{"compound": "CdPd3O4", "space_group": "No. 223", "system": "neutral interstitial Cd (Cd_i), periodic cell with 32 atoms", "method": "r²SCAN", "density of states within about 0.4 eV of the Fermi energy [states/eV per atom]": 0.212}
{"compound": "LaPdAuGe2", "space_group": "No. 129", "system": "(100) face, 8.8 Å thin film", "method": "PBEsol", "surface energy γ [J/m2]": 1.21}
{"compound": "Co2AlSi", "space_group": "No. 123", "system": "(110) face, 3.8 Å thin film", "method": "SCAN+rVV10", "remark": "doubtful", "net magnetization [Bohr magnetons per atom]": 0.54}
{"compound": "TiVSn2S8", "space_group": "No. 10", "system": "free-standing 2D crystal, 2-layer", "method": "LDA", "density of states within about 0.2 eV of the Fermi energy [states/eV per atom]": 0.317, "spin polarization P close to the Fermi level [%]": 60.02, "largest atomic spin magnetic moment [Bohr magnetons]": 0.722}
{"compound": "Co4PtNi", "space_group": "Pmm2", "system": "(110) surface, 8.2 Å film", "method": "LDA", "electron work function [eV]": 5.36}
{"compound": "Sc6AgTe2", "space_group": "No. 189", "system": "(10-10) face, 6.7 Å thin film", "method": "PBEsol", "surface energy γ [J/m2]": 1.08}
{"compound": "Na2ZrTeO6", "space_group": "No. 148", "system": "In incorporated on the Zr sublattice (In_Zr), substitution level 1/4", "method": "DD-RSH-CAM", "calculated widest DOS gap near the Fermi level E_F [eV]": 4.677, "calculated E_LUMO − E_HOMO [eV]": 0.000}
{"compound": "half-Heusler TaIrGe", "system": "Co incorporated on the Ir sublattice (Co_Ir), substitution level 1/8", "method": "r²SCAN", "a [Å]": 5.948, "⟨d⟩ from the doped site to its 8 NNs [Å]": 2.501, "per-atom volume change ΔV/V_0 [%]": -1.797}
{"compound": "Ga2Al2AsSb3", "space_group": "Cm", "method": "PET-MAD-S 1.6 (machine-learned potential)", "compression modulus [GPa]": 54}
{"compound": "Y2Pt2In3", "space_group": "No. 12", "method": "revTPSS", "density of states within about 0.4 eV of the Fermi energy [states/eV per atom]": 0.606}
{"compound": "Zr4O4TeS3", "space_group": "No. 8", "method": "r2SCAN+D3(BJ)", "mass per unit volume [g/cm^3]": 5.314, "average nearest-neighbor distance ⟨d_NN⟩ [Å]": 2.295, "a [Å]": 19.53, "cell parameter along the b axis [Å]": 3.564, "lattice parameter c [Å]": 6.172, "angle between the a and c axes of the conventional cell [degrees]": 108.3}
{"compound": "Cu2CdSiSe4", "space_group": "No. 31", "system": "Sn incorporated on the Si sublattice (Sn_Si), substitution level 1/4", "method": "HSE06", "calculated widest DOS gap near the Fermi level E_F [eV]": 1.328, "calculated E_LUMO − E_HOMO [eV]": 1.328}